Simulation summary

- H-transfer step from adsorbed CH<sub>3</sub>CH<sub>2</sub>CH<sub>2</sub>CH<sub>2</sub> to the Mo(110) surface, CH<sub>3</sub>CH<sub>2</sub>CH<sub>2</sub>CH<sub>2</sub>* → CH<sub>3</sub>CH<sub>2</sub>CHCH<sub>2</sub>* + H*: r²SCAN+rVV10//rev-vdW-DF2 (remark: the same calculation in rev-vdW-DF2 missed its lab check) activation energy (E<sub>a</sub>) relative to the adsorbed reactant state 0.27 eV
- Pt(cyclo[C(CH2)CHCHCHCH]) adsorbed on Si-terminated PtSi(011) (axes b < a < c): optB88-vdW//rev-vdW-DF2 (remark: the same calculation in rev-vdW-DF2 missed its lab check) formation energy E<sub>f</sub> with respect to solid platinum and gaseous CH<sub>4</sub> and H<sub>2</sub> 5.06 eV